compound; case; theory; remark; result
Fe on Ga's site with added H near the interface of amorphous SiO2 on amorphous InGaZnO4 (model 2); 4.1 Å into the amorphous InGaZnO4 from interface 1; r2SCAN; "one site in one model; not checked against measurements"; reaction energy of passivation with H2 as the atomic reservoir, E_F at midgap of amorphous InGaZnO4 (negative if exothermic) -1.54 eV
an O vacancy with added 2 H near the interface of amorphous Al2O3 on amorphous InGa3Zn2O8; 1.2 Å into the amorphous Al2O3 from interface 1; HSE06; "one site in one model; a nearby site is lower; a lower state of another sort isn't counted; includes a wider rearrangement of the stack; a lower structure may be missing; the passivant doesn't stay bonded at the defect; its depth differs with its charge; not checked against measurements"; reaction energy of passivation with H2 as the atomic reservoir, E_F at midgap of amorphous InGa3Zn2O8 (negative if exothermic) -2.98 eV
extra H atom at the dangling bond of a Si atom bound to three C atoms near the interface in model 3 of SiO2 on the (0001) and (000-1) faces of 4H-SiC; 0.7 Å from the SiO2/4H-SiC(0001) Si-face interface (interface 1), on the 4H-SiC side; r2SCAN; "one site in one model; a lower structure may be missing; the same calculation in HSE06 missed its lab check"; ΔE_r for passivation at E_F = (E_c + E_v)/2 of 4H-SiC (atoms exchanged with H2 molecules, negative = exothermic) -1.57 eV
O vacancy with added H near the amorphous Al2O3/amorphous InGaZnO4 interface; at a depth of 1.2 Å in amorphous Al2O3 from interface 1; r2SCAN; "one site in one model; includes a wider rearrangement of the stack; a lower structure may be missing; the passivant doesn't stay bonded at the defect; not checked against measurements"; reaction energy of passivation with H2 as the atomic reservoir, E_F at midgap of amorphous InGaZnO4 (negative if exothermic) -1.52 eV